Within r²SCAN, YZnGa (P63mc) (remark: metallic, and in good metals electrons carry most of the heat) is found to have a Pugh ratio (K/G) of 1.26, a speed of sound (longitudinal) of 5.17 km s⁻¹, a transverse sound velocity of 3.21 km s⁻¹, an average sound speed v_avg of 3.54 km s⁻¹, a Debye temperature TD of 389 K and a minimum lattice contribution to the thermal conductivity of 0.88 W/m-K.
Within r2SCAN+rVV10, C₆H₇BrO₄ (P2₁) is found to have a Pugh ratio (K/G) of 1.69, a speed of sound (longitudinal) of 3.05 km s⁻¹, a transverse sound velocity of 1.76 km s⁻¹, an average sound speed v_avg of 1.95 km s⁻¹, a Debye temperature TD of 268 K and a minimum lattice contribution to the thermal conductivity of 0.78 W/m-K.